When the (010) surface of W2GeSi3 in Cmmm (7.9 Å film) is calculated with r²SCAN+SOC, the density of states within about 0.2 eV of the Fermi level is 0.470 states/eV per atom.

We ran PBE on delta-WN in P-6m2 and found that its density of states within about 0.2 eV of the Fermi level is 0.517 states/eV per atom and its mean Fermi velocity is 7.041 10⁵ m/s.

When a (100)-oriented Ti2Mo2CN surface in I-4m2 (film thickness 8.4 Å) is calculated with LDA, the density of states within about 0.2 eV of the Fermi level is 0.738 states/eV per atom.

When a (11-20)-oriented LuSi2 surface in P6/mmm (film thickness 6.1 Å) is calculated with PBE, the density of states within about 0.2 eV of the Fermi level is 0.358 states/eV per atom.

We ran PBE on a (100)-oriented PdNiGeSi surface in Pmn21 (film thickness 10.1 Å) and found that its density of states within about 0.2 eV of the Fermi level is 0.393 states/eV per atom.

We ran PBEsol on a (001)-oriented bcc Fe surface (film thickness 11.2 Å) and found that its density of states within about 0.2 eV of the Fermi level is 1.287 states/eV per atom, its spin polarisation near the Fermi level is -8.41 % and its largest spin moment on one atom is 2.879 μB.

When a (111) thin film of LiAl3 (thickness of about 12 Å, with substitution of the outermost Al by Mg) is calculated with PBE+D3 (remark: doubtful), the density of states within about 0.2 eV of the Fermi level is 0.341 states/eV per atom.

When a (110)-oriented L10-ordered MnGa surface (film thickness 11.3 Å) is calculated with PBE, the density of states within about 0.2 eV of the Fermi level is 0.654 states/eV per atom, the spin polarisation near the Fermi level is -0.62 % and the largest spin moment on one atom is 3.038 μB.

We ran PBEsol on a (110)-oriented TiPd2Zn surface in P4/mmm (film thickness 4.6 Å) and found that its density of states within about 0.2 eV of the Fermi level is 0.684 states/eV per atom.

We ran PBEsol on B2 RuTi and found that its density of states within about 0.2 eV of the Fermi level is 0.254 states/eV per atom and its mean Fermi velocity is 7.313 10⁵ m/s.

We ran PBEsol on Ti3MoN2 in Imm2 and found that its density of states within about 0.2 eV of the Fermi level is 0.700 states/eV per atom.

We ran PBE+D4+U on a (110)-oriented GdS surface in Fm-3m (film thickness 9.8 Å) (remark: not the ground state; doubtful) and found that its density of states within about 0.2 eV of the Fermi level is 0.534 states/eV per atom and its spin polarisation near the Fermi level is 36.80 %.